monoclinic Au2Mn2O5 (space group No. 12) by r²SCAN+U → ρ_calc 9.13 g/cm3, E_compound − E_competing phases 75 meV atom⁻¹, density of states at the Fermi level 0.05 per eV per atom
monoclinic VIrBi2Te6 (space group No. 6) by r²SCAN+rVV10 → E_f -0.2 eV atom⁻¹